Simulation summary

fluorinated α-Al2O3(0001), with 15.3 bridging F per nm², etch step *AlF3 + HCl(g) → *AlF3-Cl + H (on 1 O) (HCl splitting its H-Cl bond), cell area 1.37 nm² by r²SCAN+rVV10 (remark: not checked against measurements; a lower path may exist; a surface atom is also pulled from its site) => activation barrier (from the adsorbed state) 4.48 eV, transition-state energy (relative to the separated reactants) 4.32 eV, overall barrier (largest rise from any state to a later one) 4.48 eV
Si(100)-(2×1):H with one H per dimer atom, reaction Hacac → acac* + H* (by O-H scission, opening one of the surface's Si-Si bonds; Hacac = acetylacetone (enol)), supercell area of 1.18 nm² by r²SCAN+rVV10 (remark: this method missed its lab check on barriers; the saddle may be that of another motion) => activation barrier (from the adsorbed state) 1.32 eV, transition-state energy (relative to the separated reactants) 0.93 eV